Computed values

* HfZrO4 in Pc, vacancy of O, polar orthorhombic phase, Hf and Zr in alternate (001) planes, charge -1, spin 1/2, on the O site with 2 Hf and 2 Zr at a mean 2.19 Å, about C1 symmetry: r2SCAN on HSE06 geometries summed spin population Σρ(Hf) 0.22 electrons, summed spin population Σρ(O) 0.28 electrons, summed spin population Σρ(Zr) 0.50 electrons
* monoclinic HfO2 in P21/c, interstitial O, charge -1, spin 1/2, about C1 symmetry: HSE06 (remark: this charge is never the stable one) summed spin population Σρ(Hf) -0.04 electrons, summed spin population Σρ(O) 1.04 electrons
* zircon-type hafnium(IV) silicate, silicon vacancy (V_{Si}), -1 charge state, S = 1/2, symmetry close to C1: DD-PBE0 on HSE06 geometries summed spin population Σρ(Hf) 0.00 electrons, summed spin population Σρ(O) 1.00 electrons, summed spin population Σρ(Si) 0.00 electrons
* diamond cubic elemental silicon in Fd-3m, interstitial hafnium (Hfᵢ), charge state +2, S = 1, approximately C_3v symmetry: PBEsol on HSE06 geometries (remark: the ground state is unsure) summed spin population Σρ(Hf) 0.36 electrons, summed spin population Σρ(Si) 1.64 electrons